When NbNi2Si2 (space group I4/mmm) is calculated with HSE06 hybrid DFT (remark: without LO-TO splitting), the highest zone-center phonon frequency is 550 cm⁻¹.
When SnAlMn (space group I4mm) is calculated with DFT-LDA (remark: without LO-TO splitting), the highest zone-center phonon frequency is 372 cm⁻¹.
When LuSbI6 (space group C2) is calculated with HSE06+D3(BJ) (remark: without LO-TO splitting), the highest zone-center phonon frequency is 167 cm⁻¹.
We ran MACE-MPA-0 (machine-learned potential) on RuTi2Hf2 (space group R-3m) (remark: without LO-TO splitting) and found that its highest zone-center phonon frequency is 184 cm⁻¹.
We ran vdW-DF3-opt2 on Ag2Rb2SeTe (space group P-6m2) (remark: without LO-TO splitting) and found that its highest zone-center phonon frequency is 160 cm⁻¹.
We ran r2SCAN meta-GGA on GaMn (space group P213) (external pressure of 10 GPa) (remark: without LO-TO splitting) and found that its highest zone-center phonon frequency is 293 cm⁻¹.
We ran PET-OMat-S (machine-learned potential) on NiAs-type SnAu (remark: without LO-TO splitting) and found that its highest zone-center phonon frequency is 153 cm⁻¹.
We ran PET-OMat-S (machine-learned potential) on TiSc2Te4 (space group Cmmm) (remark: without LO-TO splitting) and found that its highest zone-center phonon frequency is 227 cm⁻¹.
We ran DFT (PBEsol) on W2MoAl (space group P42/mmc) (remark: without LO-TO splitting) and found that its highest zone-center phonon frequency is 361 cm⁻¹.
When Hf3Si2 (space group P4/mbm) ((001)-plane biaxial strain: +1%, cell clamped out of plane) is calculated with r2SCAN meta-GGA (remark: without LO-TO splitting), the highest zone-center phonon frequency is 399 cm⁻¹.
We ran r2SCAN meta-GGA on Ba4SiGeS4Se4 (space group Pm) (uniaxial strain ∥ [010]: -0.75%) (remark: without LO-TO splitting) and found that its highest zone-center phonon frequency is 521 cm⁻¹.
We ran DFT-LDA on Cs3HF2 (space group P-3m1) (remark: without LO-TO splitting) and found that its highest zone-center phonon frequency is 724 cm⁻¹.